Q: What does r2SCAN+rVV10 give for a shorted capacitor of polar (Pca21) ZrO2 (001) between CoAl(110) electrodes (8 cation planes thick, CsCl-type CoAl strained to fit the film, abrupt single-domain model, polarization counted from cubic fluorite, planes counted from the interface that the polarization points away from) (remark: not checked against measurements; the electrode is strained by up to 6.5%)?
A: The DOS(E_F) of cation plane 7 is 0.0034 per eV per cation and the DOS(E_F) of cation plane 8 is 0.060 per eV per cation.

Q: What does DFT (r2SCAN) give for a Zn atom (with a share of the trapped electrons; neighbours O at 2.03, 2.03 and 2.04 Å; nearest metal Ga at 2.40 Å; 2.83 Å from the defect) at interstitial H (charge -1; as a hydroxyl; nearest metals Ga at 2.4 Å, Ga at 2.6 Å, Ga at 2.6 Å, Ga at 2.8 Å and Zn at 2.8 Å) in amorphous Ga-Zn oxide (Ga:Zn = 5:1) (remark: such values missed their lab check; a learned potential made the glass; it may ionize in a larger cell; metals trap two of the electrons, and in HSE06 such forms are almost never as stable as charge +1; includes a lasting rearrangement of the glass)?
A: The C_Q (e²qQ/h) of ⁶⁷Zn is 17.5 MHz and the EFG tensor asymmetry is 0.68.

Task: estimate the DFT (r2SCAN) result for an interstitial Al impurity in hydrogenated silicon carbonitride dielectric (amorphous SiCN:H, [H] = 39 at.%) (q = +3, average of the lowest-energy sites of the cells) (remark: the glass is a bond-switching model).
Answer: net atomic charge of Al from Bader analysis 2.46 e and net spin moment 0 Bohr magnetons

Task: estimate the DD-PBE0 on HSE06 geometries result for the In_Si–Sn_Si center in diamond cubic silicon in Fd-3m, No. 227 (charge 0, spin 1/2, about C3v symmetry, nucleus: In with 3 Si at 2.51 Å and 1 Sn at 2.80 Å, part of the defect, 2.8 Å from the atom with the most spin).
Answer: Voronoi atomic spin population ρ 0.128 electrons

Task: estimate the harmonic transition-state theory on r2SCAN+rVV10//rev-vdW-DF2 result for the reaction O2* → 2 O* on Si-terminated hexagonal MoSi2(10-11) (remark: the same calculation in rev-vdW-DF2 missed its lab check on barriers; a lower minimum than the products' lies just after the saddle; it probably has a faster way to split).
Answer: log10(k_rev/s⁻¹) at 300 °C, per site at unit coverages -24.1

Q: What does r2SCAN+rVV10 give for atomic Cl adsorbed on GaN(0001), with H on three in four of the top Ga atoms (coverage 0.95 per nm², reacted: on 1 Ga, H2 came loose from the slab, and in the surface 2 Ga-H bonds opened and 1 H-H bond formed) (remark: not checked against measurements; the slab has an unscreened polarization field; other products may be lower)?
A: The reaction energy for chemisorption from the gas, with reaction at the surface (negative = exothermic) is -2.51 eV.

Task: estimate the ωB97M-V/C-PCM//B3LYP-D4 result for the aqueous cleavage of the Si-N bond of Si(NH2)3-NHSi(CH3)3 (a cluster model of SiCN) by HF2⁻ (3 further explicit waters, etchant at 1 mol/L, associative path) (remark: this method missed its lab check; in ωB97M-V/SMD it lies below a neighboring minimum, so is no barrier from that side).
Answer: free energy of the hydrogen-transfer transition state TS2 with respect to the isolated reactants at 25 °C 35.1 kJ/mol

Task: estimate the transition-state theory on rev-vdW-DF2//r2SCAN+rVV10 result for the etch step *NiCl + *Cl → NiCl2(g) (the Ni is an adatom, and takes Cl from the terrace) on NiAl(110) with 1.1 Cl per nm² on the terrace (periodic surface cell, 0.92 nm² in area) (remark: not checked against measurements; the products lie above the transition state; the saddle may be that of another motion).
Answer: log10(k [s⁻¹]) of the activated step at 25 °C 11.2, log10(k [s⁻¹]) of the activated step at 250 °C 11.9 and log10(k [s⁻¹]) of the activated step at 600 °C 12.3

Task: estimate the r2SCAN-D4//ωB97X-D3(BJ) result for the gas-phase In(CH3)3 + SiH2I2 ligand-exchange product complex before dissociation into In(CH3)2I and SiH2ICH3 (S = 0) (remark: not checked against measurements).
Answer: relative enthalpy at 298 K (vs. separated reactants) -147.3 kJ/mol

Q: What does HSE06 on r2SCAN geometries give for an O atom (neighbours Ga at 1.90 Å (which has 4 O), Zn at 1.96 Å (4 O), Zn at 2.08 Å (3 O), In at 2.23 Å (5 O); 2.67 Å from the defect) at interstitial H (charge -1; as H on metal; nearest metals Zn at 1.6 Å, Zn at 1.7 Å, Ga at 3.0 Å, In at 3.1 Å and Zn at 3.1 Å) in low-density amorphous structure of InGaZnO4 at 5.24 grams per cubic centimetre (remark: such values missed their lab check; a learned potential made the glass; usually not the lowest form at this charge; includes a lasting rearrangement of the glass)?
A: The ¹⁷O quadrupolar coupling constant C_Q is 2.43 MHz and the EFG tensor asymmetry is 0.72.

Task: estimate the r2SCAN+rVV10//rev-vdW-DF2 result for the H-transfer step from adsorbed CHC to the Ru(10-15) surface, CHC* → C2* + H* (remark: not checked against measurements).
Answer: reaction energy for separately adsorbed reactants and products -0.11 eV

Q: What does ωB97M-V//ωB97X-D3(BJ) give for gaseous TaI3⁻ (quartet, anion of: tantalum triiodide) (remark: the doublet is spin-contaminated, so the true gap may differ much)?
A: The doublet–quartet electronic energy gap (E_D − E_Q) is 0.45 eV.

Task: estimate the DFT (PBEsol) result for randomly located carbon interstitial defects (C_i) in nickel disilicide in Fm-3m, No. 225 (concentration of 5.8 per 100 host sites) (remark: many defects may have changed form on relaxing; not fully relaxed).
Answer: ρ_calc 4.74 g/cm^3 and volume change relative to the perfect crystal with the same number of lattice sites (uncertainty at least 0.5 percentage points) 4.6 %

Task: estimate the rev-vdW-DF2//r2SCAN+rVV10 result for the reaction N-Si(SiCl3)Cl2* + H → N-Si(SiCl3)Cl* + HCl (ligand's removal by a hydrogen atom; following N-H* + Si2Cl6 → N-Si(SiCl3)Cl2* + HCl; the grafted Si is bonded to one NH of the surface; SiCl3 = trichlorosilyl) on β-phase Si3N4(0001) with surface group densities of 6.0 nm⁻² (NH2) and 6.0 nm⁻² (NH) (slab model with a 1.50 nm² lateral cell) (remark: not checked against measurements).
Answer: adsorption energy of the reactant before it reacts (negative values mean binding) -0.12 eV, reaction energy after desorption of the gaseous product, relative to the separated reactants -0.13 eV, ΔE_rxn from the separated reactants to the adsorbed products, prior to desorption -0.26 eV and desorption energy of the volatile product 0.14 eV

Q: What does HSE06 on r2SCAN geometries give for an O atom (bonded to 3 Ga; 2.38 Å from the defect) (the higher in coupling of 2 such) at interstitial H (charge -1; as a hydroxyl; nearest metals Ga at 2.4 Å, Zn at 2.4 Å, Ga at 2.7 Å, Ga at 2.8 Å and Ga at 2.8 Å) in amorphous GaZnO_x (Ga/Zn = 1/1) (remark: such values missed their lab check; a learned potential made the glass; metals trap two of the electrons, and in HSE06 such forms are almost never as stable as charge +1; includes a lasting rearrangement of the glass)?
A: The ¹⁷O quadrupolar coupling constant C_Q is 5.91 MHz.

Task: estimate the ωB97M-V//ωB97X-D3(BJ) result for the dissociation of gaseous InCl(PH3)⁺ into In(PH3) and Cl⁺ (remark: not checked against measurements).
Answer: dissociation energy at 0 K 9.23 eV

Q: What does DFT (PBEsol) give for ZrSi2 in Cmcm (remark: not checked against measurements)?
A: The Schottky disorder energy per formula unit, well-separated vacancies is 3.78 eV, the formation energy of a well-separated antisite pair is 5.78 eV, the zirconium vacancy-interstitial pair formation energy, defects far apart is 7.52 eV and the silicon vacancy-interstitial pair formation energy, defects far apart is 4.19 eV.

Task: estimate the PBEsol ΔSCF on r2SCAN+rVV10 geometries result for a Si atom (bonded to F and 3 C) of gaseous fluorotrimethylsilane (SiMe3F) (isolated molecule).
Answer: Si 2p3/2 XPS binding energy on the vacuum scale with single-line experimental calibration 107.02 eV and ΔE_B(Si 2p3/2) relative to Si bound to 4 H in SiH4(g) -0.08 eV

Task: estimate the DFT (r2SCAN) result for As on O's site in β-Ga2O3 in C2/m (charge +1, on the O site with 3 Ga at 1.84 to 1.94 Å).
Answer: mean Bader charge on 2 O atoms at 3.1 Å from the defect centre -1.29 e, mean Bader charge on 3 O atoms at 3.2 Å from the defect centre -1.29 e, net atomic charge from Bader analysis for one Ga atom 3.3 Å from the center of the defect 1.98 e and net atomic charge from Bader analysis for one O atom 3.9 Å from the center of the defect -1.30 e

Task: estimate the ωB97M-V//ωB97X-D3(BJ) result for the gas-phase dissociative ionization e⁻ + CoCl2(PMe3) → CoCl2 + PMe3⁺ + 2 e⁻ (remark: not checked against measurements).
Answer: thermochemical threshold E_th(0 K) 9.08 eV

Task: estimate the HISS result for a Ga DB (As_2O back-bonded) near Al2O3/GaAs(001) with Ga termination (0.5 Å into the GaAs from interface 2, the lower cation-terminated (001) face of GaAs against Al2O3, total charge 0, reaction: among the atoms of Ga• + HCl, a step that breaks Ga-As, O-Al, O-Al and O-H and forms Ga-H, Al-O and O-Al) (remark: one path at one site in one model; an end point may not be fully relaxed; may include a change elsewhere in the stack; not checked against measurements).
Answer: reaction energy at infinite separation of reactants and products 0.71 eV

Q: What does DFT (PBEsol) give for diffusion of the Ni self-interstitial along the (101) twin boundary in MnP-type NiSi (remark: not checked against measurements)?
A: The defect segregation energy, E_seg, from the NiSi bulk to the boundary (negative for attraction) is -1.53 eV.

Q: What does r2SCAN with HSE06 band edges give for B_O in hafnium silicate in I41/amd, No. 141 (remark: a charge may not be stable; the host's gap may be too narrow)?
A: The (0/+) thermodynamic transition level above the valence band edge is 4.53 eV, the (0/+) thermodynamic transition level below the conduction band edge is 2.71 eV, the (-/0) thermodynamic transition level above the valence band edge is 4.55 eV and the (-/0) thermodynamic transition level below the conduction band edge is 2.69 eV.

Q: What does CCSD(T)//ωB97X-D3(BJ) give for formation of a rearranged WH2⁺ ion via e⁻ + WH2F → WH2⁺ + F + 2e⁻ in the gas phase (remark: not checked against measurements)?
A: The thermochemical threshold E_th(0 K) is 13.98 eV.

Task: estimate the hybrid DFT (HSE06) result for an O vacancy near the interface of amorphous ZrO2 on amorphous Al2O3 (1.1 Å into the amorphous Al2O3 from interface 2, at a site bonded to 2 Al + 1 Zr) (remark: one site in one model; a lower structure may be missing; this method missed its lab check).
Answer: U_eff = E(q+1) + E(q−1) − 2E(q) at q = +1 -0.51 eV

Q: What does rev-vdW-DF2 give for the H-transfer step from adsorbed CH3N(C)CH2CH(CH3)O to the Ni(111) surface, CH3N(C)CH2CH(CH3)O* → CH3N(C)CH2CH(CH2)O* + H* (remark: not checked against measurements)?
A: The reaction energy for separately adsorbed reactants and products is 0.58 eV.

Q: What does hybrid DFT (HSE06) give for vacancy-assisted diffusion of substitutional N on C sites in 4H-silicon carbide in P63mc, No. 186 (path: the lowest for long-range travel within one plane, charge -1) (remark: a rival form or path lies close; not checked against measurements)?
A: The lowest principal value of the migration dipole tensor, P_saddle − ⟨P_ground⟩ with the ground state averaged over its orientations (positive when it dilates the lattice) is -17.4 eV, the intermediate principal component of the activation elastic dipole, saddle point minus orientation-averaged ground state (positive if it expands the crystal) is 11.7 eV and the max. principal value of the migration dipole tensor, transition state minus orientational average of the ground state (> 0 for expansion) is 22.8 eV.

Task: estimate the HSE06 (relaxed in HSE06) + transition-state theory with r2SCAN prefactors result for H interstitial in amorphous In2O3 (sample #1, 180 atoms) (remark: a learned potential made the glass; the activation energy is too high, to judge by measurements).
Answer: log10 diffusion coefficient (cm²/s) of the defect with charge +1 at T = 100 °C -16.4, log10 diffusion coefficient (cm²/s) of the defect with charge +1 at T = 200 °C -13.4, log10 diffusion coefficient (cm²/s) of the defect with charge +1 at T = 300 °C -11.4 and log10 diffusion coefficient (cm²/s) of the defect with charge +1 at T = 400 °C -10.1

Task: estimate the HSE06-D3(BJ)//r2SCAN+rVV10 result for the etch step (*O)SnF3 + HF(g) + H2O(g) → *OH + H2O(g) + SnF4(g) (HF breaking the last Sn-O back bond, with H2O as the proton's relay; once the site has reacted with 2 HF; Sn in place of the reacting Si atom; the site also has a dative bond to *OH) on α-cristobalite SiO2(101) with 4.9 single silanols per nm² (1.63 nm² cell) (remark: not checked against measurements; a better way to the gas may need less; other bonds change too).
Answer: E_des (both gaseous products together) 2.12 eV

Q: What does r2SCAN + Boltzmann transport with a constant mean free path give for LaNi2Si2 (lanthanum nickel silicide) in I4/mmm, No. 139 (r²SCAN geometry) (remark: not checked against measurements)?
A: The three-axis-averaged transverse orbital Δρ/ρ(0) at Bℓ = 100 T nm (ℓ the mean free path) is 1.0 %, the three-axis-averaged transverse orbital Δρ/ρ(0) at Bℓ = 1000 T nm (ℓ the mean free path) is 20 %, the orbital LMR at B × MFP = 100 T nm (mean of three axes) is 0.36 % and the orbital LMR at B × MFP = 1000 T nm (mean of three axes) is 7.0 %.

Q: What does optB88-vdW//r2SCAN+rVV10 give for tetrakis(dimethylamido)hafnium adsorbed on W(110) with a (2×1) overlayer of 0.5 ML O in threefold hollow sites (1.13 nm² of surface per supercell) (remark: not checked against measurements; the adsorbed molecule has a nearly broken bond)?
A: The ΔE_ads for the molecularly adsorbed state (negative = stable) is -2.71 eV.

Task: estimate the B3LYP-D4/C-PCM result for the third intermediate in the aqueous cleavage of the Si-N bond of SiF3-NH2 (a cluster model of silicon nitride) by HF (3 further explicit waters, etchant at 1 mol/L, associative path; at this point: adduct).
Answer: interatomic distance r(Si-N) for the bond to the departing group 1.931 Å, Si–O distance to the incoming group 1.881 Å and entering group–reaction centre–leaving group bond angle 88 degrees